First-principles data

When gaseous TaFCl2 (name: dichlorofluorotantalum) is calculated with binary-encounter-Bethe (BEB) theory on Hartree-Fock orbitals with an ωB97M-V threshold (remark: not checked against measurements; Hartree-Fock's electronic state may differ from DFT's; a ground state's spin is unsure; spin-contaminated), the total electron-impact ionization cross section at 8 eV is 0.00239 Å², the total electron-impact ionization cross section at 10 eV is 0.445 Å², the total electron-impact ionization cross section at 12 eV is 0.860 Å², the total electron-impact ionization cross section at 15 eV is 1.83 Å², the total electron-impact ionization cross section at 20 eV is 4.40 Å² and the total electron-impact ionization cross section at 30 eV is 7.89 Å².
When gaseous Ru(C6H6)(cod) (name: (benzene)(1,5-cyclooctadiene)ruthenium) is calculated with binary-encounter-Bethe (BEB) theory on Hartree-Fock orbitals with an ωB97M-V threshold (remark: not checked against measurements; Hartree-Fock's electronic state may differ from DFT's), the total electron-impact ionization cross section at 8 eV is 0.346 Å², the total electron-impact ionization cross section at 10 eV is 1.45 Å², the total electron-impact ionization cross section at 12 eV is 3.42 Å², the total electron-impact ionization cross section at 15 eV is 7.50 Å², the total electron-impact ionization cross section at 20 eV is 15.4 Å² and the total electron-impact ionization cross section at 30 eV is 27.1 Å².
When gaseous MoCl(OEt) (name: chloro(ethoxo)molybdenum) is calculated with binary-encounter-Bethe (BEB) theory on Hartree-Fock orbitals with an ωB97M-V threshold (remark: not checked against measurements; Hartree-Fock's electronic state may differ from DFT's), the total electron-impact ionization cross section at 8 eV is 0.0222 Å², the total electron-impact ionization cross section at 10 eV is 0.243 Å², the total electron-impact ionization cross section at 12 eV is 0.633 Å², the total electron-impact ionization cross section at 15 eV is 2.21 Å², the total electron-impact ionization cross section at 20 eV is 5.42 Å² and the total electron-impact ionization cross section at 30 eV is 9.95 Å².
We ran binary-encounter-Bethe (BEB) theory on Hartree-Fock orbitals with an ωB97M-V threshold on gaseous SiCl2(PMe3) (name: dichloro(trimethylphosphine)silicon) (remark: not checked against measurements) and found that its total electron-impact ionization cross section at 8 eV is 0.0599 Å², its total electron-impact ionization cross section at 10 eV is 0.768 Å², its total electron-impact ionization cross section at 12 eV is 1.60 Å², its total electron-impact ionization cross section at 15 eV is 3.93 Å², its total electron-impact ionization cross section at 20 eV is 8.77 Å² and its total electron-impact ionization cross section at 30 eV is 15.6 Å².
When gaseous MoO2(Me-amd)2 (name: bis(N,N'-dimethylacetamidinato)dioxomolybdenum) is calculated with binary-encounter-Bethe (BEB) theory on Hartree-Fock orbitals with an ωB97M-V threshold (remark: not checked against measurements; Hartree-Fock's electronic state may differ from DFT's), the total electron-impact ionization cross section at 8 eV is 0.0424 Å², the total electron-impact ionization cross section at 10 eV is 0.545 Å², the total electron-impact ionization cross section at 12 eV is 1.30 Å², the total electron-impact ionization cross section at 15 eV is 3.56 Å², the total electron-impact ionization cross section at 20 eV is 10.0 Å² and the total electron-impact ionization cross section at 30 eV is 20.7 Å².
When gaseous Ni(iPr-amd) (name: (N,N'-diisopropylacetamidinato)nickel) is calculated with binary-encounter-Bethe (BEB) theory on Hartree-Fock orbitals with an ωB97M-V threshold (remark: not checked against measurements; Hartree-Fock's electronic state may differ from DFT's), the total electron-impact ionization cross section at 8 eV is 0.203 Å², the total electron-impact ionization cross section at 10 eV is 0.634 Å², the total electron-impact ionization cross section at 12 eV is 1.30 Å², the total electron-impact ionization cross section at 15 eV is 3.37 Å², the total electron-impact ionization cross section at 20 eV is 8.85 Å² and the total electron-impact ionization cross section at 30 eV is 17.3 Å².
We ran binary-encounter-Bethe (BEB) theory on Hartree-Fock orbitals with an ωB97M-V threshold on gaseous SiHEt2 (name: diethylhydridosilicon) (remark: not checked against measurements) and found that its total electron-impact ionization cross section at 8 eV is 0.133 Å², its total electron-impact ionization cross section at 10 eV is 0.534 Å², its total electron-impact ionization cross section at 12 eV is 0.979 Å², its total electron-impact ionization cross section at 15 eV is 2.34 Å², its total electron-impact ionization cross section at 20 eV is 5.73 Å² and its total electron-impact ionization cross section at 30 eV is 10.6 Å².
When gaseous BMe(NMe2)2 (name: bis(dimethylamino)(methyl)borane) is calculated with binary-encounter-Bethe (BEB) theory on Hartree-Fock orbitals with an ωB97M-V threshold (remark: not checked against measurements), the total electron-impact ionization cross section at 8 eV is 0.0527 Å², the total electron-impact ionization cross section at 10 eV is 0.460 Å², the total electron-impact ionization cross section at 12 eV is 1.02 Å², the total electron-impact ionization cross section at 15 eV is 2.38 Å², the total electron-impact ionization cross section at 20 eV is 6.60 Å² and the total electron-impact ionization cross section at 30 eV is 13.2 Å².
We ran binary-encounter-Bethe (BEB) theory on Hartree-Fock orbitals with an ωB97M-V threshold on gaseous Mo(C2H4)(CO) (name: carbonyl(ethylene)molybdenum) (remark: not checked against measurements; Hartree-Fock's electronic state may differ from DFT's; a ground state's spin is unsure) and found that its total electron-impact ionization cross section at 8 eV is 0.205 Å², its total electron-impact ionization cross section at 10 eV is 0.886 Å², its total electron-impact ionization cross section at 12 eV is 1.99 Å², its total electron-impact ionization cross section at 15 eV is 3.65 Å², its total electron-impact ionization cross section at 20 eV is 6.35 Å² and its total electron-impact ionization cross section at 30 eV is 10.3 Å².
When gaseous AuMe2(PMe3) (name: dimethyl(trimethylphosphine)gold) is calculated with binary-encounter-Bethe (BEB) theory on Hartree-Fock orbitals with an ωB97M-V threshold (remark: not checked against measurements; Hartree-Fock's electronic state may differ from DFT's), the total electron-impact ionization cross section at 8 eV is 0.314 Å², the total electron-impact ionization cross section at 10 eV is 0.872 Å², the total electron-impact ionization cross section at 12 eV is 1.70 Å², the total electron-impact ionization cross section at 15 eV is 3.83 Å², the total electron-impact ionization cross section at 20 eV is 9.12 Å² and the total electron-impact ionization cross section at 30 eV is 16.8 Å².
When gaseous Lu(OH) (name: hydroxolutetium) is calculated with binary-encounter-Bethe (BEB) theory on Hartree-Fock orbitals with an ωB97M-V threshold (remark: not checked against measurements; Hartree-Fock's electronic state may differ from DFT's), the total electron-impact ionization cross section at 8 eV is 0.612 Å², the total electron-impact ionization cross section at 10 eV is 1.57 Å², the total electron-impact ionization cross section at 12 eV is 2.32 Å², the total electron-impact ionization cross section at 15 eV is 3.28 Å², the total electron-impact ionization cross section at 20 eV is 4.53 Å² and the total electron-impact ionization cross section at 30 eV is 5.87 Å².
When gaseous MoMe5 (name: pentamethylmolybdenum) is calculated with binary-encounter-Bethe (BEB) theory on Hartree-Fock orbitals with an ωB97M-V threshold (remark: not checked against measurements; Hartree-Fock's electronic state may differ from DFT's), the total electron-impact ionization cross section at 8 eV is 0.0881 Å², the total electron-impact ionization cross section at 10 eV is 0.297 Å², the total electron-impact ionization cross section at 12 eV is 0.985 Å², the total electron-impact ionization cross section at 15 eV is 2.96 Å², the total electron-impact ionization cross section at 20 eV is 7.86 Å² and the total electron-impact ionization cross section at 30 eV is 14.5 Å².
When gaseous SnMe2I (name: iododimethyltin) is calculated with binary-encounter-Bethe (BEB) theory on Hartree-Fock orbitals with an ωB97M-V threshold (remark: not checked against measurements), the total electron-impact ionization cross section at 8 eV is 0.0645 Å², the total electron-impact ionization cross section at 10 eV is 0.523 Å², the total electron-impact ionization cross section at 12 eV is 1.90 Å², the total electron-impact ionization cross section at 15 eV is 4.17 Å², the total electron-impact ionization cross section at 20 eV is 7.95 Å² and the total electron-impact ionization cross section at 30 eV is 12.5 Å².
We ran binary-encounter-Bethe (BEB) theory on Hartree-Fock orbitals with an ωB97M-V threshold on gaseous TiF2(NH3) (name: amminedifluorotitanium) (remark: not checked against measurements; Hartree-Fock's electronic state may differ from DFT's) and found that its total electron-impact ionization cross section at 8 eV is 0.128 Å², its total electron-impact ionization cross section at 10 eV is 0.320 Å², its total electron-impact ionization cross section at 12 eV is 0.540 Å², its total electron-impact ionization cross section at 15 eV is 0.822 Å², its total electron-impact ionization cross section at 20 eV is 2.12 Å² and its total electron-impact ionization cross section at 30 eV is 4.53 Å².
When gaseous MoCp2H2 (name: bis(cyclopentadienyl)dihydridomolybdenum) is calculated with binary-encounter-Bethe (BEB) theory on Hartree-Fock orbitals with an ωB97M-V threshold (remark: not checked against measurements; Hartree-Fock's electronic state may differ from DFT's), the total electron-impact ionization cross section at 8 eV is 0.514 Å², the total electron-impact ionization cross section at 10 eV is 1.28 Å², the total electron-impact ionization cross section at 12 eV is 3.28 Å², the total electron-impact ionization cross section at 15 eV is 6.34 Å², the total electron-impact ionization cross section at 20 eV is 12.1 Å² and the total electron-impact ionization cross section at 30 eV is 20.5 Å².
We ran binary-encounter-Bethe (BEB) theory on Hartree-Fock orbitals with an ωB97M-V threshold on gaseous Ni(CO)2(CNMe) (name: dicarbonyl(methyl isocyanide)nickel) (remark: not checked against measurements; its ionization threshold is unsure; Hartree-Fock's electronic state may differ from DFT's) and found that its total electron-impact ionization cross section at 8 eV is 0.0778 Å², its total electron-impact ionization cross section at 10 eV is 0.285 Å², its total electron-impact ionization cross section at 12 eV is 0.616 Å², its total electron-impact ionization cross section at 15 eV is 1.30 Å², its total electron-impact ionization cross section at 20 eV is 3.37 Å² and its total electron-impact ionization cross section at 30 eV is 7.68 Å².